We ran optPBE-vdW on La2SbSe [P4/mmm] and found that its ΔEf is -1.7 eV atom⁻¹. When intermetallic Ta₂NiAl₃ [P6₃/mmc] is calculated with SevenNet-l3i5 (machine-learned potential), the ΔEf is -0.5 eV atom⁻¹. We ran mBEEF on the titanium germanide Ti₃Ge [Pm3̄m] and found that its ΔEf is -0.4 eV atom⁻¹. We ran SevenNet-0 (machine-learned potential) on the lithium calcium gallium nitride LiCa₄Ga₃N₆ [Im3̄m] and found that its ΔEf is -0.4 eV atom⁻¹. When the barium cadmium tin telluride BaCdSn₂Te₄ [P2/m] is calculated with PBEsol, the ΔEf is -0.6 eV atom⁻¹. We ran RPA@r2SCAN on MoPtNi2 [I-4m2] and found that its ΔEf is -0.2 eV atom⁻¹. We ran r2SCAN+D4 on AuAlS2 [P63/mmc] and found that its ΔEf is -0.9 eV atom⁻¹. When the platinum zinc aluminum silicide Pt₂Zn₄AlSi [P6̄m2] is calculated with SevenNet-l3i5 (machine-learned potential), the ΔEf is -0.5 eV atom⁻¹. We ran PBEsol on ordered CuIn₀.₅Ga₀.₅SeS [Fmm2] and found that its ΔEf is -0.5 eV atom⁻¹. When the barium scandium gold telluride BaScAuTe₃ [Cmcm] is calculated with MACE-MPA-0 (machine-learned potential), the ΔEf is -1.2 eV atom⁻¹. When the barium cadmium germanide BaCdGe [P6₃/mmc] is calculated with PET-MAD-S 1.6 (machine-learned potential), the ΔEf is -0.6 eV atom⁻¹. We ran PBEsol on Mg2Hg2SSe3 [P3m1] and found that its ΔEf is -0.7 eV atom⁻¹. When Rb₂TeCl₄I₂ [I4/m] is calculated with MACE-MPA-0 (machine-learned potential), the ΔEf is -1.3 eV atom⁻¹. We ran PBEsol on chalcopyrite GaP₀.₅As₀.₅ and found that its ΔEf is -0.4 eV atom⁻¹. We ran r2SCAN+D3(BJ)-ATM on CdCs₂Cl₂Br₂ [I4/mmm] and found that its ΔEf is -1.9 eV atom⁻¹. When intermetallic LaIr [R3̄m] is calculated with optB88-vdW, the ΔEf is -0.5 eV atom⁻¹.